Simulation summary

DFT (PBEsol) gives HgZnS2 (P3m1) (-3% uniaxial strain along [11-20]) a strain averaged over the two transverse directions of 0.958 %. PBE+U predicts that Ag3Fe2VO6 (C2/m) has a magnetic moment of 0.00 Bohr magnetons per atom. r2SCAN meta-GGA gives cubic K2SnBr6 (Fm-3m) an effective mass of electrons of 0.34 mₑ. LDA+U gives SrCaZrTiO6 (P-421m) (remark: doubtful: it includes the strain energy of another functional's geometry) an energy relative to the I-4 ordering of 4.697 meV atom⁻¹.